Computed values

Within transition-state theory on r2SCAN+rVV10 (no better than guessing on published processes), the initial uptake of tetrakis(dimethylamido)hafnium after the inhibitor 2,2,6,6-tetramethyl-3,5-heptanedione (enol) (100 Pa; a full layer wherever it stays) on bare Cu(111) surface relative to amorphous SiO₂ with 4.1 OH nm⁻² (precursor supplied at 10 Pa) (remark: this method missed its lab check on sticking probabilities; first steps on ideal surfaces, not a film's selectivity; one patch of a glass that a learned potential made; the limits are for a further step that takes 1 s or no time; the slab has a lower form; this approach missed its lab check on selectivity; uptake on Cu(111) may be too high; uptake on SiO2 is rough) is found to have a lower bound on the uptake rate on Cu(111) relative to that on SiO₂ at 250 °C, as log10 of 2.7, a lower bound on the uptake rate on Cu(111) relative to that on SiO₂ at 350 °C, as log10 of 2.3, an upper bound on log10 of the uptake-rate ratio, Cu(111) to SiO₂, at 250 °C of 13.4 and an upper bound on log10 of the uptake-rate ratio, Cu(111) to SiO₂, at 350 °C of 12.4.